With r²SCAN with a full core hole, we obtain for an O atom (neighbours Zn at 1.96 Å (which has 4 O), Zn at 1.98 Å (4 O), In at 2.14 Å (5 O), In at 2.46 Å (5 O); 3.73 Å from the defect) at an O vacancy (charge +2; the missing O was bonded to 5 Zn; nearest metals Zn at 2.0 Å, Zn at 2.1 Å, Zn at 2.1 Å, Zn at 2.5 Å and Zn at 2.5 Å) in a-InZnO (In:Zn = 1:2) (remark: such values missed their lab check; a learned potential made the glass; includes a lasting rearrangement of the glass) an O K-edge XANES onset shift (same atom, with defect minus without) of -0.05 eV and a centre-of-gravity shift of the O K-edge absorption spectrum with respect to the same atom in the defect-free cell of -0.25 eV. With PBEsol on r²SCAN geometries, we obtain for Os impurity in Ni<sub>3</sub>Si (trinickel silicide) (No. 221) (chemical-potential range limited by precipitation of the pure elements or by vacancies forming spontaneously, without other compounds as competing phases) (remark: not checked against measurements; this route is in doubt) an equilibrium interstitial diffusion activation energy Q in the Ni-rich limit, measured from its lowest-energy site of 4.90 eV and an equilibrium interstitial diffusion activation energy Q in the Si-rich limit, measured from its lowest-energy site of 5.46 eV. With HSE06 ΔSCF on r²SCAN geometries, we obtain for an O atom (neighbours Zn at 1.86 Å (which has 3 O), Zn at 1.97 Å (4 O), Zn at 2.05 Å (3 O), Zn at 2.07 Å (4 O); 2.51 Å from the defect) at an O vacancy holding two H (charge 0; as two H on metals; the missing O was bonded to 2 In and 2 Zn; nearest metals In at 2.2 Å, In at 2.2 Å, Zn at 2.4 Å, Zn at 3.1 Å and Zn at 3.1 Å) in amorphous InGaZnO_x (In/Ga/Zn molar ratio 2/1/3) (remark: not checked against measurements; a learned potential made the glass) an E<sub>B</sub>(O 1s) − ⟨E<sub>B</sub>(O 1s, defect-free film)⟩ of -0.27 eV. With HSE06 on r²SCAN geometries, we obtain for a Ga atom (bonded to 4 O; 3.28 Å from the defect) at an O vacancy holding one H (charge -1; as H on metal; the missing O was bonded to 3 Ga; nearest metals Ga at 1.5 Å, Ga at 1.8 Å, Ga at 2.2 Å, Ga at 3.3 Å and Ga at 3.4 Å) in amorphous Ga2O3 (remark: such values missed their lab check; a learned potential made the glass; metals trap two of the electrons) a gallium-71 quadrupolar coupling C_Q of -26.0 MHz. With r²SCAN+rVV10, we obtain for the ligand transfer Cl* + Al(CH3)3 → CH3* + AlCl(CH3)2, which hands CH3 to a top Cu atom (originally bonded to 3 Cl) on CuCl(110) surface (lateral cell area of 1.60 nm²) (remark: not checked against measurements; the product has a lower form; the whole slab distorted, so it may not be the real surface) a reaction energy from the strongest-bound state located to the separated products of 1.60 eV. With rev-vdW-DF2, we obtain for an ordered monolayer of the alcohol C12H26O (R-OH → RO* + ½ H2, R = dodecyl) on Al(111) (clean surface) (1-molecule cell, 3.63 molecules/nm²) a number of gauche defects in the tails of 0 per cell, an average number of bonds anchoring the adsorbate to the surface of 2 per molecule and an average O(molecule)–Al(surface) bond distance of 1.95 angstrom. With transition-state theory on rev-vdW-DF2//r²SCAN+rVV10, we obtain for the etch step (*N)SiF3 + Cl(g) → *N• + SiClF3(g) (Cl• breaking the last Si-N back bond, from the Si side; once the site has reacted with 2 HF) on β-Si<sub>3</sub>N<sub>4</sub>(0001) slab whose surface carries 6.0 F atoms and 6.0 NH species per nm² (lateral cell area of 1.50 nm²) (remark: r2SCAN+rVV10 missed its lab check on barriers; semilocal DFT tends to lower or remove radicals' barriers; without the halogen atom's spin-orbit coupling) a log10 of the rate of passing over the activation barrier in s⁻¹ per available site, gas reactant at 1 Torr, 250 °C of 4.8 and a log10 of the rate of passing over the activation barrier in s⁻¹ per available site, gas reactant at 1 Torr, 600 °C of 4.4. With r²SCAN, we obtain for the O atom (of those within 4 Å) whose 1s level changes most at an O vacancy holding one H (charge +1) in a-InGaO (In:Ga = 2:1) (remark: such values missed their lab check; a learned potential made the glass; some sites aren't minima in HSE06; some sites include a lasting rearrangement of the glass) a ¹⁷O C_Q magnitude (mean of the 8 sites with 3 In and 1 Ga neighbors) of 2.65 MHz and a size of the quadrupole coupling C_Q of ¹⁷O, mean over the 3 sites where it's bonded to 4 In of 2.57 MHz. Calculations on a C atom (in C2H6In; bonded to 3 H and In; C-In 2.17 Å) of the adsorbed product of the step O-H* + InMe3 → O-InMe2* + CH4 on hydroxylated bixbyite In2O3(111), with 3.4 bridging OH per nm² (coverage 0.56 per nm²) with r²SCAN on r²SCAN+rVV10 geometries (remark: the product may have lower forms) yield a Bader atomic charge q(C) in the electronic ground state of -0.38 e, a QTAIM charge of C in the presence of the core hole, including the hole's charge of -1.20 e and a core-hole-induced increase in the adsorbate's Bader electron count (overestimates CT) of 0.15. Calculations on the band of the W-F stretch of F bonded to W (mixed with the bend of OH bonded to two Zn; the lower in wavenumber of 2 such; 2 modes per cell) at the reacting site after the step O-H* + WF6 → O-WF5* + HF on a-InGaZnO<sub>4</sub> (6.9 OH/nm²) (lateral cell size 1.2 nm²) with PBEsol (remark: such values missed their lab check in r2SCAN+rVV10; one small patch, and a learned potential made the glass; the product may have lower forms) yield an intensity-weighted ⟨ν̃_harm⟩ of 644 cm-1. With PBEsol, we obtain for vacancy-compensated Gd-doped Pca2₁ Hf<sub>0.5</sub>Zr<sub>0.5</sub>O<sub>2</sub>, Gd on 6.25% of cation sites and vacancies on 1.56% of O sites ((001) film with ε<sub>xx</sub> = ε<sub>yy</sub> = +2% in the film plane, one Hf<sub>15</sub>Zr<sub>15</sub>Gd<sub>2</sub>O<sub>63</sub> SQS supercell, homogeneous reversal, former spacer layers carrying the polarization afterwards and former polar layers acting as spacers) (remark: not checked against measurements) an energy offset of the reversed-polarization state from the starting state, without dopant migration of 10.6 meV per formula unit and a P<sub>s</sub> = ΔP/2 along the c axis of 41.3 μC/cm². With TASK on r²SCAN geometries, we obtain for CdTe (space group F-43m) doped with 9.0×10²⁰ cm⁻³ Li occupying 6.25% of the Cd sublattice (regular array of uncharged dopant atoms, r2SCAN+rVV10-optimized cell of the undoped host, spin-orbit effects omitted) (remark: not checked against measurements) an impurity scattering potential for holes (rms matrix element times cell volume) at q = 0.68 Å⁻¹ and 0.19 eV from the valence band edge of 23 eV Å³. Calculations on SiH2I adsorbed on Ru/Si-terminated CsCl-type RuSi(110) precovered with 3.1 PF3 per nm² (simulation cell of 0.97 nm² in the surface plane) with optB88-vdW//rev-vdW-DF2 (remark: the same calculation in rev-vdW-DF2 missed its lab check on clean surfaces) yield a formation energy referenced to gas-phase SiH<sub>4</sub>, HI and H<sub>2</sub> of -2.10 eV and a coverage-induced change in adsorption energy from the clean surface (positive if weaker) of 0.16 eV. Calculations on iridium incorporated on the titanium sublattice (Ir<sub>Ti</sub>) in antiferrodistortive strontium titanate (overall spin moment 3 μB when the defect charge is +2, 2 μB when it is +1) with HSE06 + one-dimensional multiphonon theory (remark: the carrier changes its orbital on the way; depends on the cell's size; may include a distortion of the host itself; depends on where the coupling is taken; such values missed their lab check badly, and real capture can be far faster) yield a direct multiphonon hole capture cross-section at 300 K, charge state +1 of 2.1e-17 cm², a direct multiphonon hole capture cross-section at 150 K, charge state +1 of 1.8e-17 cm², a direct multiphonon hole capture cross-section at 450 K, charge state +1 of 2.4e-17 cm², a direct multiphonon rate coefficient for hole capture at T = 300 K into the defect with initial charge q = +1 of 1.4e-10 cm³/s and an activation energy of the hole capture cross section near 300 K for charge state +1 of 0.01 eV. Calculations on Be on Ga's site next to Ca on Ga's site in wurtzite GaN (P63mc) (net spin 1 μB at charge -1 and 0 μB at charge -2) with HISS (remark: the pair isn't bound at some charges; such values missed their lab check) yield an E<sub>rel</sub> (q = -1, from the q = -2 geometry) of 0.76 eV, a dimensionless Huang–Rhys coupling constant S for the defect relaxing in charge state -1 from its charge -2 geometry of 17, an effective phonon energy ħΩ in charge state -1, along the -1/-2 configuration coordinate of 40 meV, an E<sub>rel</sub> (q = -2, from the q = -1 geometry) of 0.78 eV, a dimensionless Huang–Rhys coupling constant S for the defect relaxing in charge state -2 from its charge -1 geometry of 16 and an effective phonon energy ħΩ in charge state -2, along the -1/-2 configuration coordinate of 43 meV. Calculations on the reaction NH3(g) → NH2* + H* (dissociative adsorption; NH2 goes to the Ge atom and H to the Sn atom) at the two atoms of one dimer (bare Ge and bare Sn) on Ge(001)-(2×1) with all other surface sites capped by H (2.56 nm² slab cell) with r²SCAN+rVV10 yield a N-Ge bond length of the newly formed bond in the product of 1.86 angstrom and a H-Sn bond length of the newly formed bond in the product of 1.72 angstrom.